DFT results

At the GGA-PBEsol level, L12 AlPt3 ((001) plane strained biaxially by -0.8%) shows a mean atomic volume of 14.5 A^3/atom. According to r2SCAN meta-GGA, B4KNa7O10 (P1) (remark: doubtful) has a directionally averaged hole effective mass (harmonic mean) of 5.783 m_0.